First-principles data

Compound, Space group, Functional, G-modulus [GPa], Young's modulus E [GPa], Transverse contraction ratio, Volumetric mass density [g/cm^3], Bulk modulus (K) [GPa], Universal anisotropy index (5G_V/GR + KV/KR − 6)
Sc3Au4In, P4/mmm, r2SCAN, 30.7, 84.3, 0.37, 11.1, 110, 2.4